Relaxed structures from a DFT study of these cases:
- N on O's site with added H near the interface of amorphous Al2O3 on amorphous In3GaZn2O8
- N on O's site near the interface of amorphous Al2O3 on amorphous In3GaZn2O8

They can include metastable forms and reference structures, such as a clean host or a free molecule. Learned potentials proposed many of the starting structures, and made any amorphous part.

A periodic cell (Al52Ga10HIn30NO157Zn20), relaxed in r2SCAN:
271
Lattice="11 0 0 0 11 0 0 0 26.1985" pbc="T T T"
O 7.542 9.476 0.247
O 0.337 10.07 0.21
In 8.239 3.519 0.402
In 2.556 3.746 0.646
O 5.543 7.163 0.624
Zn 6.942 0.24 0.816
Zn 3.602 0.339 0.778
O 9.226 5.184 1.009
Ga 5.731 5.273 1.049
In 3.468 7.456 1.105
In 9.398 9.111 1.085
O 5.975 3.193 1.153
O 1.318 7.734 1.16
O 3.854 5.22 1.417
In 0.091 6.03 1.423
Zn 0.047 2.417 1.631
O 9.179 2.24 1.713
O 3.275 9.674 1.739
O 3.293 2.038 1.912
Zn 1.339 9.72 1.961
O 1.039 3.976 2.27
O 5.852 0.112 2.429
O 9.447 7.492 2.41
O 0.864 0.79 2.568
O 8.856 10.524 2.572
Zn 8.461 5.728 2.718
In 5.332 2.121 2.796
O 6.529 5.635 2.754
O 3.939 7.264 3.166
Zn 4.128 5.191 3.421
Ga 10.326 0.092 3.518
Ga 2.341 1.544 3.472
Zn 8.87 2.733 3.537
O 0.573 6.512 3.613
O 0.246 9.44 3.632
In 4.287 9.459 3.57
O 7.162 1.972 3.938
O 9.444 4.509 4.015
Ga 10.197 7.735 4.121
In 7.268 10.704 4.15
O 4.715 3.529 4.202
O 6.158 8.926 4.209
O 3.558 0.379 4.269
In 0.651 4.437 4.317
Zn 2.314 7.125 4.292
O 10.048 1.511 4.606
In 6.421 6.89 4.572
O 2.658 5.292 4.823
O 1.774 2.582 4.884
O 8.545 7.134 5.012
O 2.947 8.724 5.217
Zn 1.181 9.494 5.379
In 6.318 2.884 5.627
O 8.857 10.17 5.564
O 6.859 5 5.679
O 10.852 8.099 5.898
Zn 4.315 0.504 6.043
O 6.35 0.494 5.981
In 8.966 4.996 6.066
In 3.146 3.897 6.195
O 0.116 4.851 6.307
O 5.149 6.925 6.258
In 9.169 1.048 6.476
Zn 1.18 1.599 6.521
O 4.518 2.378 6.607
O 8.136 2.955 6.744
In 8.884 8.416 6.843
O 1.18 10.668 6.86
Zn 0.394 6.574 7.07
In 3.889 8.258 7.118
Zn 5.867 5.484 7.314
O 10.618 1.999 7.518
O 4.302 10.298 7.598
O 2.125 2.845 7.733
O 9.37 6.434 7.658
O 1.787 7.774 7.865
O 7.165 8.734 7.973
In 6.435 10.757 7.996
O 4.171 4.722 8.062
Ga 0.934 9.487 8.219
O 8.364 0.548 8.377
In 3.999 2.542 8.694
In 7.78 2.771 8.845
O 10.174 9.166 8.782
O 5.95 1.711 8.908
O 6.828 4.825 8.909
In 0.386 3.029 9.103
Zn 8.638 5.595 9.246
O 4.38 8.027 9.225
O 9.442 3.85 9.7
Zn 2.268 7.524 9.811
O 1.81 9.657 9.845
In 6.56 8.161 9.901
In 3.957 10.102 9.859
O 3.268 1.063 9.97
In 4.803 5.22 10.033
In 9.273 0.078 10.172
O 6.081 10.204 10.182
Ga 10.14 8.053 10.318
O 10.866 1.341 10.383
O 1.834 3.786 10.377
O 8.492 7.193 10.406
O 0.515 6.914 10.602
Zn 1.523 0.46 10.672
O 4.629 3.261 10.705
Zn 5.952 1.63 10.912
O 7.953 1.669 10.863
O 3.191 6.336 11.041
O 6.001 6.494 11.147
O 9.816 9.497 11.514
Ga 2.999 2.826 11.562
In 9.224 2.966 11.839
In 1.413 5.35 11.845
O 3.735 9.53 11.996
Zn 7.838 6.366 12.126
O 2.118 1.377 12.301
In 4.476 7.48 12.294
O 10.829 4.044 12.403
O 7.923 4.515 12.588
O 5.312 1.228 12.678
O 6.242 8.566 12.672
O 2.917 4.16 12.83
Zn 5.519 10.344 12.776
O 9.993 1.466 13.291
Ga 9.879 8.885 13.271
O 8.661 7.515 13.512
Ga 0.831 1.481 13.573
In 2.45 9.47 13.641
O 0.591 8.333 13.704
O 0.91 5.661 14.032
O 3.393 7.546 14.01
Al 10.939 4.234 14.133
Ga 5.865 2.053 14.198
O 5.654 3.897 14.242
Al 7.502 4.212 14.276
Zn 3.826 4.504 14.382
O 7.669 2.417 14.479
In 7.096 8.49 14.581
H 0.316 10.428 14.557
N 1.204 10.921 14.558
O 0.943 2.919 14.714
O 6.352 10.453 14.665
O 9.449 9.912 14.803
O 9.424 4.497 15.008
Al 0.736 7.085 14.955
In 9.121 1.096 15.199
O 7.257 5.701 15.351
O 3.102 9.402 15.744
O 5.227 1.567 15.925
O 4.034 5.782 15.912
Al 8.954 5.963 15.937
O 10.191 7.249 15.865
Al 3.632 7.649 15.86
O 5.607 7.686 15.949
O 1.908 6.905 16.23
Al 6.138 0.063 16.282
O 3.002 3.539 16.278
Al 9.755 8.955 16.319
Al 1.857 10.527 16.321
Al 5.754 5.857 16.398
Al 1.221 2.651 16.465
O 8.063 8.484 16.615
O 10.386 2.071 16.668
Al 2.361 5.206 16.698
O 7.824 0.397 16.784
O 2.07 1.169 16.893
Al 4.529 2.873 16.952
O 0.64 4.314 17.046
O 0.281 9.715 16.954
O 5.726 4.185 17.221
Al 9.774 3.583 17.395
O 5.491 9.858 17.4
O 8.877 5.162 17.519
Al 6.527 8.287 17.494
O 8.032 2.886 17.823
O 3.846 7.761 17.878
O 6.609 6.421 17.965
Al 7.257 4.458 18.11
O 2.575 10.275 18.223
Al 7.905 1.231 18.341
Al 4.075 9.418 18.345
O 4.201 2.056 18.461
O 2.534 5.317 18.453
Al 2.538 1.167 18.725
Al 0.812 9.633 18.694
O 1.419 2.591 18.847
Al 2.694 6.977 18.958
Al 1.093 4.387 19.087
O 6.457 0.625 19.169
O 10.178 3.505 19.189
O 1.313 8.017 19.179
O 6.81 8.568 19.25
O 10.129 9.108 19.289
O 9.313 0.899 19.368
O 0.019 5.771 19.448
O 0.766 0.221 19.579
Al 10.871 1.87 19.556
Al 7.192 6.833 19.692
O 7.48 4.762 19.867
Al 10.642 7.454 19.919
Al 5.065 1.576 19.972
Al 9.414 5.055 19.962
O 8.902 6.827 20.043
O 4.509 9.392 20.141
Al 6.358 10.024 20.29
Al 9.457 10.374 20.275
O 3.337 0.913 20.407
O 3.406 6.807 20.56
O 1.809 4.343 20.914
O 5.907 6.422 20.87
O 5.896 2.866 20.971
O 7.947 10.239 21.079
O 0.406 1.923 21.298
Al 6.113 4.668 21.318
Al 4.8 7.797 21.3
O 5.548 0.397 21.391
Al 0.925 0.21 21.482
Al 3.772 10.514 21.487
O 9.815 4.652 21.641
O 0.126 7.447 21.634
O 2.055 9.849 21.557
Al 2.918 5.524 21.655
O 10.383 10.422 21.755
O 6.139 8.815 21.974
Al 1.347 3.118 22.097
O 4.338 4.598 22.21
Al 6.483 1.707 22.305
Al 1.675 8.175 22.399
Al 0.088 5.773 22.537
O 3.598 8.292 22.591
O 8.146 2.299 22.693
Al 7.527 9.592 22.664
O 7.157 4.869 22.829
O 1.864 6.326 22.822
O 2.739 2.426 23.007
Al 8.791 4.098 22.978
O 0.618 4.065 23.346
O 3.957 10.929 23.302
O 0.991 0.432 23.448
Al 10.415 10.005 23.448
Al 4.117 3.417 23.516
O 8.943 8.907 23.484
O 7.006 0.096 23.578
O 5.562 2.404 23.69
O 9.793 5.896 23.782
Al 2.628 0.875 23.89
O 0.713 8.817 23.869
O 4.963 6.436 24.089
Al 6.513 5.764 24.238
Al 4.105 7.907 24.218
Al 8.508 1.499 24.264
Al 9.207 7.384 24.431
Al 5.385 10.802 24.356
O 9.803 0.326 24.582
O 9.313 3.363 24.605
O 5.348 9.098 24.824
O 7.512 7.115 24.851
Al 0.04 3.859 24.975
O 3.979 3.393 25.299
Al 0.508 0.612 25.369
O 2.78 8.048 25.352
O 2.328 0.629 25.567
Al 5.658 2.589 25.596
O 6.561 4.604 25.576
Al 0.986 8.411 25.63
O 7.433 1.786 25.66
O 5.162 0.766 25.833
O 10.229 7.773 25.808
Al 6.512 8.215 25.835
O 0.433 2.338 25.867
O 0.996 4.961 25.973

A periodic cell (Al52Ga10HIn30NO157Zn20), relaxed in r2SCAN:
271
Lattice="11 0 0 0 11 0 0 0 26.1985" pbc="T T T"
O 0.333 10.054 0.194
O 7.535 9.462 0.252
In 8.246 3.504 0.409
In 2.561 3.756 0.645
O 5.544 7.152 0.634
Zn 6.939 0.234 0.818
Zn 3.587 0.353 0.774
O 9.222 5.178 1.007
Ga 5.737 5.262 1.061
In 3.467 7.452 1.09
O 1.316 7.72 1.139
In 9.393 9.096 1.091
O 5.979 3.18 1.167
O 3.86 5.218 1.428
In 0.096 6.011 1.41
Zn 0.061 2.409 1.611
O 9.192 2.234 1.723
O 3.276 9.679 1.725
O 3.302 2.045 1.911
Zn 1.34 9.71 1.947
O 1.036 3.985 2.252
O 5.875 0.105 2.444
O 9.465 7.478 2.413
O 0.879 0.792 2.572
O 8.876 10.509 2.589
Zn 8.476 5.713 2.728
In 5.337 2.113 2.82
O 6.54 5.638 2.765
O 3.953 7.282 3.149
Zn 4.166 5.212 3.431
Ga 10.346 0.09 3.531
Ga 2.362 1.539 3.472
In 4.323 9.473 3.543
Zn 8.898 2.723 3.552
O 0.604 6.513 3.603
O 0.269 9.437 3.629
O 7.176 1.974 3.947
O 9.471 4.504 4.024
Ga 10.226 7.729 4.122
O 4.738 3.542 4.223
O 6.18 8.944 4.234
In 7.306 10.711 4.177
O 3.629 0.414 4.261
In 0.683 4.449 4.315
Zn 2.344 7.14 4.291
O 10.045 1.492 4.632
In 6.472 6.907 4.583
O 2.688 5.305 4.826
O 1.799 2.591 4.873
O 8.583 7.143 5.024
O 2.991 8.75 5.198
Zn 1.214 9.493 5.377
In 6.359 2.895 5.646
O 8.888 10.169 5.607
O 6.901 5.005 5.684
O 10.899 8.093 5.89
Zn 4.382 0.514 6.046
O 6.437 0.527 6.034
In 9.006 4.997 6.08
In 3.194 3.892 6.178
O 0.157 4.861 6.311
O 5.185 6.929 6.252
In 9.166 1.039 6.529
Zn 1.214 1.601 6.505
O 4.56 2.38 6.627
O 8.161 2.97 6.793
In 8.949 8.423 6.886
O 1.229 10.678 6.85
Zn 0.445 6.585 7.076
In 3.948 8.292 7.097
Zn 5.905 5.493 7.31
O 10.645 2.033 7.471
O 4.365 10.326 7.602
O 2.156 2.856 7.727
O 9.405 6.426 7.66
O 1.858 7.793 7.836
O 7.21 8.767 7.989
O 4.219 4.721 8.066
In 6.497 10.801 8.055
Ga 0.974 9.493 8.21
O 8.419 0.606 8.506
In 4.013 2.556 8.713
O 10.234 9.122 8.734
In 7.808 2.826 8.9
O 6.878 4.862 8.92
O 5.97 1.76 8.969
In 0.388 3.037 9.059
O 4.433 8.056 9.209
Zn 8.675 5.673 9.281
O 9.501 3.933 9.771
Zn 2.383 7.555 9.768
O 1.853 9.683 9.835
In 3.999 10.127 9.849
In 6.634 8.199 9.919
O 3.287 1.078 9.991
In 4.877 5.243 10.022
O 6.121 10.233 10.207
In 9.23 0.23 10.397
O 10.896 1.411 10.399
O 1.76 3.795 10.389
O 8.581 7.264 10.444
Ga 10.209 8.169 10.365
O 0.596 7.005 10.554
Zn 1.534 0.471 10.67
O 4.572 3.314 10.755
Zn 5.936 1.736 10.973
O 7.943 1.875 10.951
O 3.264 6.346 11.023
O 6.109 6.507 11.123
Ga 2.932 2.865 11.605
O 9.944 9.605 11.566
In 1.396 5.419 11.713
In 9.282 3.208 11.893
O 3.778 9.443 11.965
Zn 8.029 6.551 12.245
O 2.065 1.402 12.324
In 4.626 7.456 12.278
O 5.229 1.257 12.691
O 10.784 4.45 12.651
O 7.943 4.671 12.691
O 6.314 8.615 12.683
O 2.745 4.228 12.839
Zn 5.459 10.361 12.809
O 9.847 1.571 13.23
In 2.326 9.117 13.401
Ga 10.226 9.163 13.448
Ga 0.68 1.254 13.509
O 8.829 7.744 13.536
O 0.615 7.812 13.655
O 3.476 7.271 13.963
N 0.771 10.436 14.038
Ga 5.697 2.118 14.218
O 5.51 3.983 14.162
Zn 3.788 4.943 14.167
Al 7.315 4.239 14.264
Al 0.045 4.149 14.355
O 7.511 2.477 14.546
In 7.236 8.643 14.577
O 0.829 2.646 14.738
O 6.25 10.502 14.665
O 1.23 5.314 14.882
O 9.251 9.938 14.943
In 9.015 1.129 15.19
Al 0.706 6.951 15.185
O 9.538 4.391 15.305
O 7.255 5.615 15.438
O 2.947 9.333 15.502
Al 1.486 10.277 15.779
H 2.942 1.056 15.942
O 5.034 1.576 15.932
Al 3.618 7.636 15.859
O 5.568 7.651 15.899
O 3.959 5.727 15.961
O 10.132 7.219 16.002
Al 8.925 5.898 16.076
Al 6.031 0.097 16.279
O 2.036 0.906 16.256
O 2.86 3.398 16.398
Al 5.691 5.828 16.419
O 1.921 7.061 16.431
Al 9.633 8.937 16.414
Al 1.17 2.527 16.543
Al 2.208 5.138 16.54
O 10.331 1.929 16.731
O 7.965 8.451 16.685
O 7.701 0.435 16.775
O 0.22 9.697 16.899
Al 4.416 2.889 17.042
O 0.529 4.201 17.12
Al 9.738 3.552 17.313
O 5.659 4.14 17.261
O 5.402 9.874 17.367
Al 6.386 8.261 17.476
O 8.844 5.151 17.683
O 8.002 2.872 17.827
O 3.879 7.814 17.858
O 6.527 6.385 17.973
Al 7.196 4.422 18.145
Al 7.857 1.214 18.342
O 2.46 5.268 18.341
O 2.577 10.383 18.26
Al 4.029 9.46 18.375
O 4.12 1.953 18.52
O 1.377 2.347 18.563
Al 0.831 9.64 18.625
Al 2.639 6.945 18.794
Al 2.53 1.05 18.986
Al 1.025 4.346 18.984
O 1.302 8.03 19.138
O 6.421 0.606 19.19
O 10.211 3.454 19.173
O 6.706 8.548 19.234
O 10.104 9.101 19.201
O 9.271 0.846 19.353
O 0.01 5.762 19.432
Al 10.823 1.796 19.489
O 0.739 0.156 19.615
Al 7.147 6.828 19.673
O 7.426 4.734 19.888
Al 9.379 5.046 19.863
Al 10.616 7.45 19.865
Al 5.058 1.547 20.031
O 8.866 6.828 19.977
O 4.459 9.412 20.156
Al 6.323 9.998 20.299
Al 9.44 10.323 20.26
O 3.382 6.777 20.428
O 3.302 0.929 20.589
O 1.831 4.22 20.776
O 5.886 6.412 20.873
O 5.877 2.843 20.99
O 7.928 10.166 21.061
O 0.426 1.899 21.223
Al 4.751 7.767 21.236
Al 6.094 4.657 21.315
O 5.542 0.371 21.419
Al 0.894 0.184 21.523
Al 2.885 5.476 21.502
O 9.757 4.668 21.577
O 0.05 7.476 21.596
O 2.026 9.818 21.577
Al 3.753 10.45 21.566
O 10.345 10.402 21.761
O 6.079 8.8 21.963
Al 1.341 3.097 22.051
O 4.304 4.598 22.162
Al 6.47 1.688 22.333
Al 1.628 8.144 22.352
Al 0.017 5.772 22.456
O 3.569 8.237 22.555
O 8.138 2.281 22.685
O 1.81 6.272 22.664
Al 7.478 9.563 22.657
O 7.131 4.851 22.832
Al 8.776 4.096 22.946
O 2.724 2.459 23.023
O 0.563 4.044 23.273
O 3.937 10.908 23.344
O 0.996 0.451 23.432
Al 10.354 9.948 23.444
Al 4.106 3.453 23.512
O 8.89 8.871 23.484
O 6.979 0.075 23.575
O 5.545 2.418 23.695
O 9.765 5.879 23.747
O 0.681 8.788 23.848
Al 2.626 0.907 23.895
O 4.933 6.386 24.115
Al 6.495 5.737 24.246
Al 4.094 7.874 24.189
Al 8.528 1.516 24.265
Al 9.183 7.352 24.431
Al 5.377 10.779 24.38
O 9.793 0.3 24.561
O 9.301 3.355 24.583
O 5.34 9.065 24.813
Al 0.039 3.841 24.928
O 7.494 7.084 24.861
Al 0.496 0.596 25.344
O 3.976 3.401 25.302
O 2.766 8.025 25.323
O 2.313 0.641 25.568
Al 5.658 2.596 25.598
O 6.556 4.577 25.583
Al 0.974 8.393 25.613
O 7.438 1.775 25.657
O 5.162 0.762 25.842
O 0.396 2.32 25.838
O 10.213 7.757 25.797
Al 6.506 8.198 25.839
O 0.992 4.94 25.936

A periodic cell (Al52Ga10HIn30NO157Zn20), relaxed in r2SCAN:
271
Lattice="11 0 0 0 11 0 0 0 26.1985" pbc="T T T"
O 0.344 10.055 0.196
O 7.54 9.457 0.258
In 8.247 3.505 0.414
In 2.561 3.755 0.649
O 5.543 7.14 0.623
Zn 6.953 0.234 0.83
Zn 3.589 0.362 0.785
O 9.224 5.181 0.998
Ga 5.736 5.254 1.065
In 3.472 7.451 1.096
O 1.325 7.721 1.141
In 9.404 9.106 1.096
O 5.979 3.177 1.174
O 3.86 5.215 1.434
In 0.1 6.011 1.405
Zn 0.063 2.404 1.616
O 9.193 2.237 1.726
O 3.281 9.683 1.725
O 3.3 2.052 1.918
Zn 1.346 9.724 1.954
O 1.036 3.984 2.25
O 5.882 0.106 2.45
O 9.475 7.477 2.399
O 0.88 0.798 2.591
O 8.879 10.522 2.59
Zn 8.482 5.718 2.724
In 5.334 2.114 2.832
O 6.546 5.64 2.76
O 3.974 7.284 3.149
Zn 4.172 5.213 3.442
Ga 2.362 1.552 3.486
In 4.336 9.488 3.538
Ga 10.339 0.096 3.56
Zn 8.898 2.733 3.554
O 0.617 6.513 3.588
O 0.267 9.443 3.621
O 7.178 1.986 3.953
O 9.476 4.515 4.02
Ga 10.238 7.726 4.106
O 4.743 3.546 4.236
In 7.309 10.729 4.186
O 3.654 0.44 4.253
In 0.689 4.455 4.316
Zn 2.354 7.145 4.283
O 6.184 8.96 4.258
O 10.053 1.52 4.641
In 6.475 6.914 4.578
O 2.691 5.312 4.83
O 1.809 2.603 4.892
O 8.588 7.156 5.002
O 2.991 8.77 5.17
Zn 1.215 9.505 5.371
O 8.916 10.21 5.587
In 6.359 2.904 5.66
O 6.909 5.013 5.681
O 10.908 8.095 5.866
Zn 4.38 0.536 6.048
O 6.448 0.563 6.046
In 9.011 5.001 6.078
In 3.191 3.915 6.204
O 5.161 6.903 6.224
O 0.162 4.875 6.307
In 9.172 1.07 6.547
Zn 1.216 1.635 6.536
O 4.554 2.394 6.654
O 8.157 2.989 6.819
In 8.966 8.441 6.847
O 1.248 10.706 6.833
Zn 0.444 6.6 7.079
In 3.958 8.299 7.06
Zn 5.908 5.497 7.309
O 10.646 2.061 7.5
O 9.402 6.437 7.643
O 4.377 10.325 7.576
O 2.143 2.902 7.767
O 1.873 7.823 7.792
O 7.204 8.784 7.896
O 4.215 4.734 8.075
In 6.505 10.83 8.057
Ga 0.991 9.523 8.195
O 8.415 0.648 8.53
In 3.995 2.564 8.747
O 10.237 9.143 8.657
In 7.803 2.851 8.937
O 6.873 4.877 8.92
O 5.959 1.796 9.029
In 0.375 3.073 9.097
O 4.445 8.035 9.168
Zn 8.691 5.675 9.268
Zn 2.368 7.546 9.716
O 9.491 3.953 9.825
In 6.644 8.18 9.81
O 1.848 9.675 9.835
In 4.012 10.119 9.809
O 3.277 1.043 9.95
In 4.839 5.258 10.023
O 6.143 10.201 10.146
Ga 10.198 8.197 10.282
In 9.211 0.286 10.437
O 10.905 1.427 10.415
O 0.541 6.975 10.385
O 8.572 7.291 10.392
O 1.664 3.89 10.476
Zn 1.553 0.497 10.681
O 4.473 3.349 10.81
Zn 5.9 1.791 11.018
O 7.936 1.921 11.008
O 3.239 6.394 11.025
O 6.123 6.519 11.074
O 9.943 9.614 11.503
Ga 2.816 2.995 11.698
In 1.304 5.582 11.776
O 3.831 9.484 11.91
In 9.31 3.231 11.971
Zn 8.025 6.569 12.189
In 4.669 7.515 12.19
O 2.049 1.44 12.358
O 5.232 1.276 12.728
O 7.928 4.704 12.703
O 6.338 8.635 12.697
O 10.771 4.519 12.778
O 2.634 4.352 12.93
Zn 5.44 10.374 12.894
O 9.879 1.528 13.256
O 0.669 7.65 13.335
In 2.38 9.13 13.321
Ga 10.259 9.126 13.356
O 8.877 7.731 13.474
Ga 0.708 1.171 13.596
O 3.575 7.262 13.908
N 0.785 10.29 14.04
Zn 3.814 5.146 14.109
Ga 5.689 2.162 14.236
O 5.462 4.043 14.193
Al 7.267 4.285 14.261
O 7.506 2.53 14.535
Al 0.118 4.184 14.46
In 7.309 8.648 14.544
O 6.374 10.524 14.654
O 0.862 2.639 14.766
O 9.249 9.916 14.885
Al 0.703 7.066 15.014
O 1.268 5.423 15.085
In 8.971 1.097 15.172
O 3.387 9.641 15.238
O 9.594 4.399 15.395
O 7.252 5.608 15.482
Al 3.689 7.838 15.732
Al 1.637 9.945 15.821
H 2.852 0.899 15.861
O 5.102 1.558 15.942
O 10.159 7.239 15.913
O 5.583 7.644 15.9
O 1.816 7.999 15.938
O 3.817 5.822 16.011
Al 8.936 5.926 16.098
O 1.955 0.745 16.192
Al 6.046 0.058 16.264
O 2.891 3.259 16.43
Al 5.615 5.84 16.433
Al 9.665 8.963 16.368
Al 2.257 4.911 16.545
Al 1.135 2.366 16.567
O 10.284 1.896 16.716
O 8.015 8.397 16.668
O 7.711 0.402 16.791
O 0.159 9.776 16.939
Al 4.455 2.804 17.061
O 0.565 4.094 17.124
Al 9.728 3.544 17.268
O 5.606 4.15 17.263
O 5.438 9.839 17.378
Al 6.444 8.249 17.466
O 8.847 5.161 17.71
O 7.977 2.874 17.809
O 3.764 7.84 17.785
O 6.497 6.379 17.981
Al 7.178 4.43 18.121
O 2.576 10.342 18.237
Al 7.865 1.211 18.341
O 2.358 5.364 18.262
Al 4.046 9.447 18.372
O 4.131 1.897 18.541
O 1.375 2.265 18.546
Al 0.779 9.63 18.624
Al 2.644 6.975 18.843
Al 2.529 0.992 19
Al 0.977 4.35 18.971
O 1.266 8.01 19.111
O 6.436 0.589 19.205
O 10.218 3.437 19.159
O 6.721 8.532 19.235
O 10.083 9.088 19.253
O 9.272 0.844 19.368
O 10.981 5.755 19.436
Al 10.828 1.774 19.489
O 0.743 0.122 19.64
Al 7.135 6.809 19.683
O 7.403 4.713 19.877
Al 9.355 5.026 19.852
Al 10.586 7.44 19.882
O 8.845 6.808 20.002
Al 5.063 1.51 20.051
O 4.463 9.377 20.154
Al 6.333 9.981 20.302
Al 9.436 10.327 20.288
O 3.397 6.754 20.43
O 3.295 0.886 20.604
O 1.842 4.211 20.74
O 5.881 6.389 20.883
O 5.875 2.812 21.006
O 7.925 10.163 21.083
O 0.436 1.889 21.219
Al 6.094 4.629 21.316
Al 4.766 7.748 21.257
O 5.537 0.337 21.429
Al 0.899 0.17 21.536
Al 2.888 5.457 21.507
O 9.747 4.65 21.571
O 0.045 7.459 21.605
O 2.018 9.79 21.589
Al 3.75 10.408 21.584
O 10.34 10.409 21.786
Al 1.352 3.09 22.035
O 6.091 8.775 21.968
O 4.302 4.579 22.159
Al 6.472 1.655 22.35
Al 1.618 8.132 22.367
Al 0.01 5.757 22.453
O 3.576 8.232 22.556
O 8.139 2.262 22.69
O 1.812 6.26 22.656
Al 7.476 9.552 22.673
O 7.13 4.832 22.831
Al 8.77 4.072 22.938
O 2.73 2.453 23.015
O 0.572 4.037 23.258
O 1.005 0.446 23.439
O 3.936 10.892 23.357
Al 4.111 3.441 23.516
O 8.89 8.863 23.5
Al 10.351 9.942 23.462
O 6.969 0.064 23.582
O 5.546 2.402 23.703
O 9.774 5.868 23.753
Al 2.633 0.906 23.9
O 0.681 8.78 23.856
O 4.939 6.378 24.093
Al 6.499 5.727 24.245
Al 4.103 7.866 24.194
Al 8.545 1.523 24.277
Al 9.19 7.34 24.441
Al 5.375 10.771 24.396
O 9.799 0.297 24.575
O 9.307 3.346 24.576
O 5.35 9.054 24.816
Al 0.045 3.842 24.919
O 7.499 7.071 24.864
Al 0.505 0.598 25.349
O 3.977 3.396 25.304
O 2.773 8.018 25.322
O 2.32 0.651 25.574
Al 5.661 2.591 25.605
O 6.554 4.566 25.581
Al 0.981 8.391 25.621
O 7.444 1.773 25.662
O 0.398 2.323 25.837
O 10.22 7.756 25.804
Al 6.516 8.19 25.845
O 5.168 0.758 25.854
O 0.998 4.941 25.928
